Q: What does r2SCAN meta-GGA give for CoMn₃Ge₂ (P6̄m2, hexagonal)?
A: The computed bandgap energy is 0.00 eV.

Q: What does r2SCAN meta-GGA give for Pd₃CoSr₄ (Amm2, orthorhombic)?
A: The computed bandgap energy is 0.00 eV.

Task: estimate the r2SCAN meta-GGA result for Lu2RuO6 (P2/c).
Answer: computed bandgap energy 0.60 eV

Q: What does HSE06 hybrid DFT give for NbTa₂O₈ (C2/m, monoclinic)?
A: The computed bandgap energy is 3.68 eV.

Q: What does r2SCAN+rVV10 give for Zn₃Hg₄MgS₈ (P4̄, tetragonal)?
A: The computed bandgap energy is 1.14 eV.

Q: What does HSE06 hybrid DFT give for AcBaGe₃ (I4̄2d, tetragonal)?
A: The computed bandgap energy is 0.00 eV.

Task: estimate the r2SCAN meta-GGA result for AlBe₃Ni₈Si₄ (R3, rhombohedral).
Answer: computed bandgap energy 0.00 eV

Experimentally, V3Ni (Pm-3n) has a band gap of 0 eV (A15, a metal, no gap).
Task: estimate the r2SCAN meta-GGA result for V3Ni (Pm-3n).
Answer: computed bandgap energy 0.00 eV

Task: estimate the HSE06 hybrid DFT result for GeNbO₃F (P2₁/c, monoclinic).
Answer: computed bandgap energy 3.58 eV

Q: What does r2SCAN+rVV10 give for P2Se5 (P-1) (no spin)?
A: The computed bandgap energy is 1.25 eV.

Q: What does r2SCAN+rVV10 give for ZrSnS4 (C2/m)?
A: The computed bandgap energy is 1.06 eV.

Task: estimate the HSE06 hybrid DFT result for NaBaTiTaO6 (F-43m).
Answer: computed bandgap energy 3.37 eV

Task: estimate the HSE06 hybrid DFT result for MoNbSr₂O₆ (I4/m, tetragonal).
Answer: computed bandgap energy 1.74 eV

Q: What does HSE06 hybrid DFT give for AgYO₂ (P6₃/mmc, hexagonal)?
A: The computed bandgap energy is 3.85 eV.

Q: What does GW (G0W0 from r2SCAN) give for CuCsTe₄ (P2₁2₁2₁, orthorhombic) (start: r²SCAN)?
A: The computed bandgap energy is 0.95 eV.

Q: What does HSE06 hybrid DFT give for BaV2F12 (R-3m)?
A: The computed bandgap energy is 4.97 eV.

Task: estimate the HSE06 hybrid DFT result for Ir₂RhS₄ (Fd3̄m, cubic).
Answer: computed bandgap energy 0.76 eV

Q: What does r2SCAN+rVV10 give for ZrCuSbO₅ (R3m, rhombohedral)?
A: The computed bandgap energy is 0.00 eV.

Task: estimate the r2SCAN meta-GGA result for Nb₂TiSrN₅ (P4/nbm, tetragonal).
Answer: computed bandgap energy 0.00 eV

Task: estimate the r2SCAN meta-GGA result for ReCr₃O₈ (P3̄m1, trigonal).
Answer: computed bandgap energy 0.00 eV

Q: What does HSE06 hybrid DFT give for Tc₂Sc₂O₇ (Fd3̄m, cubic)?
A: The computed bandgap energy is 2.66 eV.

Q: What does HSE06 hybrid DFT give for Fr₆Te₂S (Pnma, orthorhombic)?
A: The computed bandgap energy is 2.19 eV.

Q: What does HSE06 hybrid DFT give for Mn₂ZnCs₂TeF₆ (C222₁, orthorhombic)?
A: The computed bandgap energy is 3.46 eV.

Task: estimate the r2SCAN+rVV10 result for Ti₂GeO₆ (P4₂/mnm, tetragonal).
Answer: computed bandgap energy 1.76 eV

Task: estimate the r2SCAN meta-GGA result for Sr3GaO2 (P-6m2).
Answer: computed bandgap energy 0.00 eV

Task: estimate the r2SCAN meta-GGA result for NiCa₂N₂ (I4/mmm, tetragonal).
Answer: computed bandgap energy 0.93 eV

Task: estimate the G0W0 with spin-orbit coupling result for ordered Hg₀.₂₅Cd₀.₇₅S (P4̄3m, cubic).
Answer: computed bandgap energy 1.77 eV

Task: estimate the HSE06 hybrid DFT result for GeTc₂O₆ (P3̄1m, trigonal).
Answer: computed bandgap energy 3.04 eV

Q: What does HSE06 hybrid DFT give for Ag3VO4 (Pnma)?
A: The computed bandgap energy is 2.35 eV.

Q: What does r2SCAN+U+rVV10 give for NbFeO₂F₄ (C2, monoclinic)?
A: The computed bandgap energy is 3.03 eV.

Task: estimate the r2SCAN meta-GGA result for Mn₂Si (P4/nmm, tetragonal).
Answer: computed bandgap energy 0.00 eV

Task: estimate the HSE06 hybrid DFT result for TcMg₂O₄ (Imm2, orthorhombic).
Answer: computed bandgap energy 3.14 eV